Calculated properties

formula, space group, case, functional, remark, result
low-density amorphous InGaZnO4 (4.75 g/cm³), -, "In atom (neighbours O at 2.03, 2.10, 2.11 and 2.17 Å; nearest metal Zn at 2.95 Å; 2.18 Å from the defect) at an O vacancy (charge +1; the missing O was bonded to 3 In; nearest metals In at 2.2 Å, In at 2.3 Å, In at 3.0 Å, Zn at 3.2 Å and In at 3.7 Å)", r2SCAN, a learned potential made the glass; this form is never the stable one in HSE06, site-projected s spin magnetisation (PAW sphere) 0.050 electrons; p-orbital spin population in the atom's PAW sphere 0.029 electrons; spin-up minus spin-down d occupation in the atom's PAW sphere 0.006 electrons
O2 molecule at an interstitial site in amorphous InGaZnO with an In:Ga:Zn ratio of 4:1:1, -, "EF = EC, O2 gas reference, site bordering a void, molecular O2 with S = 1 for q = 0, O–In bond length 2.49 Å, other O without metal bonds", r2SCAN, "a learned potential made the glass; not checked against measurements, and a related check on crystals missed; without dispersion; one site in one model; includes a lasting rearrangement of the glass", "defect formation energy, q = -1 0.57 eV"
tetragonal Ru2Al3, I4/mmm, "interstitial F diffusion, in the (001) plane, along the fastest direction, HF and H2 at 1 bar each, hypothetical dilute solid solution with no compound phases", r²SCAN + harmonic transition-state theory, not checked against measurements; the barrier differs much at the rougher settings that chose the path, common logarithm of the permeability coefficient in atoms per metre per second at 100 °C -23.9; common logarithm of the permeability coefficient in atoms per metre per second at 400 °C -5.4; common logarithm of the permeability coefficient in atoms per metre per second at 800 °C 3.2
the gas-phase dissociative electron attachment e⁻ + Re(OMe) → Re + OCH3⁻, -, -, PBE0-D3(BJ)//ωB97X-D3(BJ), not checked against measurements, thermochemical threshold at 0 K 1.42 eV
ZrCl4 on bare θ-TaN(0001) with an Ta outermost layer, -, molecularly adsorbed at 1.12 per nm², r²SCAN+rVV10, "this method missed its lab check; partly dissociated, with a bond stretched by over 18%; the surface is metastable, as it has a lower form; at best metastable, as a reacted form is lower in r2SCAN+rVV10", E_ads (negative for stable adsorption) -4.14 eV
bare NiAl(110), -, "O atom (bonded to C) of intact adsorbed CO, coverage 1.08 per nm²", r²SCAN+rVV10, -, O-C bond distance 1.15 angstrom; perpendicular height above the outermost heavy atom of the adsorbate-free substrate 2.9 angstrom
Nd-doped antipolar orthorhombic Pbca HfO2 with 6.25% Nd on the cation sites and 1.56% charge-compensating O vacancies on the O sites, -, "stress-free, Hf30Nd2O63 SQS supercell, one configuration", r²SCAN+rVV10, -, V/N_cation 33.56 Å³
B in place of one Cu atom 3.6 Å below the Cu(100) surface, -, -, rev-vdW-DF2, this method missed its lab check on pure metals, formation energy of substitutional B at the Cu site relative to BH3(g) − 3/2 H2(g) and Cu(s) 0.73 eV; energy change on moving the impurity to this site from an equivalent site 5.4 Å below the surface 0.00 eV
cyclo[CH(O)CH2CH2CHCHCH]* → cyclo[CCHCH(O)CH2CH2CH]* + H* on Ru(0001), -, -, optB88-vdW//rev-vdW-DF2, not checked against measurements, "reaction energy E_rxn, non-interacting separate adsorbates 0.11 eV"
orthorhombic ZrSi2, Cmcm, zirconium–silicon divacancy, PBEsol, the same calculation in r2SCAN missed its lab check on diffusion in compounds, "effective energy of formation of the defect at 300 °C, stoichiometric crystal 2.76 eV"
amorphous indium gallium zinc oxide with an atomic ratio of In:Ga:Zn = 1:1:2, -, "O atom (bonded to 1 Ga and 2 Zn; 2.81 Å from the defect) at an O vacancy holding one H (charge -1; as H on metal; the missing O was bonded to 1 In, 1 Ga and 2 Zn; nearest metals Zn at 2.0 Å, Ga at 2.0 Å, In at 2.1 Å, Zn at 2.3 Å and Zn at 3.4 Å)", r2SCAN, "not checked against measurements; a learned potential made the glass; it may ionize in a larger cell; metals trap two of the electrons, and in HSE06 such forms are almost never as stable as charge +1; without the cell's charged background, about 0.2 eV higher per unit of positive charge; with the core hole its sign may differ", initial-state contribution to the O 1s binding energy shift from the average over O atoms in the defect-free film -0.21 eV; initial-state ΔBE(O 1s) vs. the same atom without the defect 0.14 eV
"ABC-type thermal ALD of IrSi (A = IrCl(CO)3, B = Si2Cl6, C = H2) on Si-terminated IrSi(011) (cell axes b < a < c)", -, "doses: 10 Pa for 2 s then 100 Pa for 10 s then 100 Pa for 10 s, with 5 s purges", a mean-field microkinetic model on r²SCAN+rVV10//rev-vdW-DF2 (worse than guessing on published processes), "this model missed its lab check; growth from the precursor alone may be false; the model has no sink for the precursor's carbon, so any that stays limits growth; some by-products' volatility is assumed; saturation is unsure, as dense layers rebuild the surface; self-limited growth, off the film's composition, with solid C favoured", net Ir growth per cycle at 200 °C 2.6 atoms/nm²; net Si growth per cycle at 200 °C 0.00 atoms/nm²
monoclinic ZrO2, P2_1/c, "As_Zr, charge 0, spin 1/2, about C1 symmetry, nucleus: O with 1 As at 1.79 Å and 2 Zr at 2.14 to 2.16 Å, 1.79 Å from the atom with the most spin", r²SCAN on HSE06 geometries, this charge is never the stable one, CQ(¹⁷O) -5.32 MHz; ∫(ρ↑ − ρ↓) dV over the atom's Voronoi cell 0.035 electrons
monoclinic HfO2, -, "Ir_i, total spin moment of 0 μB in the +1 charge state and 1 μB in the 0 charge state", r2SCAN, one charge is never the lowest (negative U); the host also self-traps holes; such energies were too low in their lab check, "Eem for hole capture at q = 0 (vertical, if radiative) 2.16 eV"
reaction of H3O⁺(aq) with the SiO2 model cluster Si(OH)2F-OSiH3 that hydrolyzes the Si–O bond, -, "microsolvated by 2 extra waters, 1 mol/L etchant, associative route", LC-ωPBE-D3(BJ)/SMD//B3LYP-D4, "this method missed its lab check; probably too high, as the hydronium must stay beside the bond", "overall free-energy barrier ΔG‡ (25 °C, largest climb from the reactants or any earlier minimum) 81.8 kJ/mol; log10 of the reaction rate per bond in 1/s from the Eyring equation at 25 °C with 1 M etchant -1.5"
Si3H8 adsorbed on Si-terminated C54-TiSi2(111) precovered with 8.8 Si per nm², -, 1.36 nm² cell, optB88-vdW//rev-vdW-DF2, the same calculation in rev-vdW-DF2 missed its lab check on clean surfaces; an adsorbed state may be short-lived; it may split as it lands; it binds differently on the clean surface, adsorption energy relative to that on the clean surface (positive = destabilized) 0.08 eV